Formula	Space group	System	Method	HSE06-BTE average κ$_{lat}$ at room temperature with no isotope scattering [W/(m K)]	Relative contribution of four-phonon processes to the scattering of heat-carrying modes at room temperature, from the Boltzmann transport equation with HSE06 [%]	Mean free path above which phonons carry half of the heat at room temperature (Boltzmann transport, HSE06) [nm]	HSE06 lattice thermal conductivity for 50 nm grains normalized to the bulk value at room temperature [%]
HgGaAlGeP$_{4}$	P2$_{1}$	temperature: 300, grain: 50	HSE06 hybrid DFT	11.08	11.7	558.0	23